Simulation summary

Task: estimate the r2SCAN result for a Zn atom (bonded to 4 O; 2.47 Å from the defect) at interstitial H (charge -1; as a hydroxyl; nearest metals Ga at 2.4 Å, Zn at 2.5 Å, Ga at 2.5 Å, Zn at 2.7 Å and Zn at 2.8 Å) in a-InGaZnO4 cooled at a rate of 3 × 10¹² K/s (remark: such values missed their lab check; a learned potential made the glass; it may ionize in a larger cell; metals trap two of the electrons, and in HSE06 such forms are almost never as stable as charge +1; includes a lasting rearrangement of the glass).
Answer: C_Q(⁶⁷Zn) 24.6 MHz and electric field gradient asymmetry parameter 0.30

Q: What does LAK + Boltzmann transport with a constant mean free path give for LaMgSi2 [I41/amd] (r2SCAN structure) (remark: the same calculation in r2SCAN missed its lab check; so anisotropic that a polycrystal's value can lie far from the mean)?
A: The ordinary Hall coefficient R0 at 295 K in a weak field parallel to a (negative for electron-like carriers) is -2.67 ×10⁻¹⁰ m³/C, the ordinary Hall resistivity per unit field ρH/B at 295 K for weak B along c (negative for electron-like conduction) is -3.00 ×10⁻¹⁰ m³/C and the ordinary Hall effect (OHE) coefficient averaged over orientations at 295 K (weak field, negative for electrons) is -2.78 ×10⁻¹⁰ m³/C.

Q: What does LAK on r²SCAN geometries give for an O atom (neighbours Ga at 1.87 Å (which has 5 O), Zn at 1.92 Å (4 O), In at 2.04 Å (5 O); 2.71 Å from the defect) at an O vacancy (charge 0; the missing O was bonded to 1 In and 2 Ga; nearest metals In at 1.6 Å, Ga at 1.7 Å, Ga at 2.1 Å, Ga at 3.5 Å and Ga at 3.7 Å) in a-InGaZnO (In:Ga:Zn = 1:2:1) (remark: such values missed their lab check; a learned potential made the glass)?
A: The ¹⁷O NMR quadrupolar coupling parameter C_Q is 4.90 MHz and the electric field gradient asymmetry parameter is 0.63.

Q: What does ωB97X-D3(BJ) give for the reactant complex of the gas-phase ligand exchange Si(CH3)3(N(CH3)2) + BH3 → SiH(CH3)2(N(CH3)2) + BH2CH3 (singlet)?
A: The entropy change from the isolated reactants at 298 K and 1 bar is -174.9 J/(mol K), the N–B distance for the extra bond between the two reactants is 1.64 Å, the Mayer bond order (MBO) of the additional N–B bond linking the reactants is 0.69 and the Hirshfeld charge of the first reactant fragment is 0.39 e.

Task: estimate the DD-PBE0 on HSE06 geometries result for the point defect Sc_i in diamond cubic Si [Fd-3m] (charge 0, spin 3/2, about Td symmetry, nucleus: Si with 4 Si at 2.32 to 2.45 Å and 1 Sc at 2.51 Å, 2.51 Å from the atom with the most spin, mean of 4 alike) (remark: the ground state is unsure; sensitive to the k-mesh; the isotropic part lacks core polarization).
Answer: ²⁹Si a_iso -19.5 MHz and ²⁹Si dipolar hyperfine coupling T (A∥ = a_iso + 2T) -0.95 MHz

Q: What does one-shot HSE06 on r²SCAN+rVV10 orbitals and geometries give for a slab model of the tetragonal Hf0.5Zr0.5O2 (101) surface (P42/nmc, free-standing, 5 cation layers) (indexed on a 3.6 × 3.6 × 5.2 Å cell, Hf and Zr in alternate planes, with 1 HF taken up on each face per 45 Å² cell) (remark: not checked against measurements)?
A: The specific surface energy (mean of both faces, relative to the crystal and free HF at 0 K) is 0.38 J/m², the excess energy over the bulk monoclinic (P21/c) polymorph and free HF molecules at 0 K is 234.0 meV per cation, the energy of the uncleaved crystal above the bulk monoclinic phase (space group P21/c) is 125.9 meV per cation and the ΔE_ads per HF vs. the bare slab (exothermic if negative) is -2.239 eV.

Q: What does r²SCAN+rVV10 give for the reaction benzotriazole → C6H4N3* + H* (by N-H scission) on a-HfO2 with a surface OH coverage of 6.7 per nm² (1.19 nm² cell) (remark: one patch of a glass that a learned potential made)?
A: The final-state (FS) bond length of the new H–O bond is 1.02 Å and the final-state (FS) bond length of the new N–Hf bond is 2.55 Å.

Task: estimate the ωB97M-V//r²SCAN+rVV10 result for tBuOH adsorbed on amorphous SiO2 with 4.1 OH per nm² (coverage 0.69 per nm², intact) (remark: the same calculation in r2SCAN+rVV10 missed its lab check; one small patch, and a learned potential made the glass; the surface is metastable, as it has a lower form).
Answer: ΔE_ads (negative means binding) -1.14 eV